| Crystal | Space group | System | experimental value | Theory | Remark | Result |
|---|---|---|---|---|---|---|
| Cs9In5Si7O26 | P1 | - | - | r²SCANh | - | volume 17 Å³/atom |
| Sc$_2$VTe$_5$ | C2, No. 5 | - | - | r²SCAN+rVV10 | - | magnetic moment 0.0 μB/atom |
| KAuCl4 | Cmcm | - | KAuCl4 (monoclinic, P21/c): density 3.75 g/cm³ | DFT-HSE06 | - | calculated least direct gap 2.95 eV; density 3.18 g/cm³; energy above competing phases 15 meV/atom |
| Zr$_2$AlN MAX phase | - | (10$\bar{1}$1)-oriented surface | - | DFT-r2SCAN | - | surface energy 1.7 J/m2 |
| ScRe$_3$Fe$_8$Be$_4$ | Pm$\bar{3}$m, No. 221 | - | - | DFT-r2SCAN | - | formation energy 0.1 eV/atom |
| Pd7In5 | Immm | - | - | DFT-r2SCAN | - | bulk modulus 136 GPa |
| La$_2$NiSnS$_6$ | Cc, No. 9 | - | - | r²SCAN+rVV10 | - | density 5.08 g/cm³; energy above competing phases 49 meV/atom; cohesive energy 5.04 eV/atom; states at Fermi level 0.02 per eV per atom |
| Sr$_2$Mg$_3$O$_5$ | C2/m, No. 12 | - | - | DFT-r2SCAN | - | density 4.33 g/cm³; energy above competing phases 231 meV/atom; cohesive energy 5.04 eV/atom |
| Sr$_3$Y$_2$Sb$_4$ | Pnma, No. 62 | - | - | DFT-r2SCAN | - | density 4.73 g/cm³; energy above competing phases 93 meV/atom; cohesive energy 3.87 eV/atom; states at Fermi level 0.01 per eV per atom |
| YCo$_4$Al | Cmmm, No. 65 | double counting: fixed, bands: r2scan, kelvin: 600 | - | r²SCAN+DMFT at 600 K with a fixed double counting | - | magnetic ions' share of the states at the poorer edge of the gap by DMFT, taken as 0 if there is no gap or a wide band sets it 0.00 % |
| CaPb(BO$_3$)$_2$ | R$\bar{3}$, No. 148 | - | - | G0W0 from HSE06 | - | least direct gap by G0W0 from HSE06 5.39 eV; excess of the least direct gap over the band gap by G0W0 from HSE06 0.59 eV |
| NiBe3 | Pm-3m | - | - | DFT-r2SCAN | - | shear modulus 74 GPa; Young's modulus 191 GPa |
| CuGa$_3$Cr$_8$Se$_{16}$ | P$\bar{4}$m2, No. 115 | - | - | DFT-r2SCAN | - | shear modulus 33 GPa; Young's modulus 85 GPa |
| C$_{12}$N | R$\bar{3}$, No. 148 | - | - | DFT-HSE06 | - | calculated least direct gap 0.84 eV |
| FeSi-type MnSi | - | (210)-oriented surface | - | DFT-r2SCAN | - | surface energy 1.9 J/m2 |
| Ni$_6$Ga$_3$GeAs$_2$ | Pmn2$_1$, No. 31 | - | - | DFT-r2SCAN | - | bulk modulus 145 GPa |
| Mg2Ni2H | Cmce | - | - | DFT-r2SCAN | - | volume 12 Å³/atom |
| KTlBiF$_6$ | Cmmm, No. 65 | - | - | DFT-r2SCAN | - | calculated band gap 2.5 eV |
| CuO | C2/c, No. 15 | - | CuO (tenorite, C2/c): density 6.4 g/cm³ | DFT-HSE06 | - | calculated least direct gap 3.28 eV; density 6.56 g/cm³; energy above competing phases 48 meV/atom |
| Mg$_2$MnAl$_2$ | I4/mmm, No. 139 | - | - | DFT-r2SCAN | - | formation energy -0.1 eV/atom |
| TaMnFe$_3$Ge | P6$_3$mc, No. 186 | - | - | r²SCAN with spin-orbit coupling in second variation | - | orbital moment of the most magnetic atom in r2SCAN 0.009 μB |
| SiTeS$_4$ | P2$_1$/c, No. 14 | - | - | r²SCAN+rVV10 | - | volume 25 Å³/atom |
| RbAg(NO$_3$)F | P$\bar{6}$m2, No. 187 | - | - | QSGW with the vertex | - | band gap by QSGW with the vertex 5.62 eV; least direct gap by QSGW with the vertex 6.31 eV |
| Rb$_2$TlBi$_2$F$_{10}$ | Pmmm, No. 47 | - | - | DFT-r2SCAN | - | bulk modulus 64 GPa |
| TlBiO4 | P21/c | - | - | DFT-r2SCAN | - | density 9.57 g/cm³; energy above competing phases 46 meV/atom; cohesive energy 3.45 eV/atom; states at Fermi level 0.03 per eV per atom |
| NiNb2N4 | C2/m | - | - | DFT-r2SCAN | the magnetic order is undecided | largest atomic moment 0.31 μB; magnetisation 0.03 T; size of the spin polarisation at Fermi level 7 %; lead of parallel spins over the best other order 0.0 meV per magnetic atom |
| Ni$_4$GeSi$_3$ | Pm, No. 6 | - | - | DFT-r2SCAN | - | calculated band gap 0.0 eV |
| Th$_3$Ga$_2$S$_2$ | R$\bar{3}$m, No. 166 | - | - | DFT-HSE06 | - | calculated band gap 0.0 eV |
| Mg$_3$Rh$_2$H$_{12}$ | R3, No. 146 | - | - | DFT-r2SCAN | - | energy above competing phases -48 meV/atom |
| Co4RhGa8 | P4/mmm | - | - | DFT-r2SCAN | - | largest atomic moment 1.12 μB; magnetisation 0.00 T; size of the spin polarisation at Fermi level 0.00 %; lead of parallel spins over the best other order -20 meV per magnetic atom |
| Hf$_2$Mn$_3$Al | P6$_3$/mmc, No. 194 | double counting: fixed, bands: pbesol, kelvin: 600 | - | PBEsol+DMFT at 600 K with a fixed double counting, paramagnetic | - | paramagnet's gap by DMFT 0.0 eV; mass enhancement by DMFT 1.53; electronic heat capacity coefficient γ by DMFT, per formula unit 17.6 mJ/(mol K²); paramagnet's largest lasting local moment along one axis by DMFT 0.53 μB; largest instantaneous local moment along one axis by DMFT 2.08 μB |
| ε-CoSi | - | - | - | DFT-r2SCAN | - | shear modulus 132 GPa; Young's modulus 337 GPa |